First-principles data

At the r²SCAN level, monoclinic PtPd2Sr2 [#15] shows a Sr 4d partial density of states at the Fermi level per eV per Sr atom of 0.25, a Pd 4d partial density of states at the Fermi level per eV per Pd atom of 0.18 and a Pt 5d partial density of states at the Fermi level per eV per Pt atom of 0.28.